DFT results

HfO2(001) (monoclinic, aminated, 3.8 bridging NH2 + 3.8 bridging OH per nm²), surface Hf atom (bonded to 5 O and N, and to O of the adsorbate; 1.2 Å below the adsorbate-free surface's top heavy atom) beside reacted hexafluoroacetylacetone (enol) (split into C5HF6O2 (on Hf) and H (on O)), coverage 0.95 per nm² / r2SCAN on r2SCAN+rVV10 geometries (remark: the surface is metastable, as it has a lower form; other products may be lower) / Bader effective charge of hafnium in the ground state 2.65 e / atoms-in-molecules (AIM) charge on Hf with the core vacancy present and its charge counted 2.79 e